crystal	space group	method	magnetic moment [Bohr magnetons per atom]
tetragonal cobalt(III) phosphate (CoPO₄)	I4̄	r2SCAN+U	0.00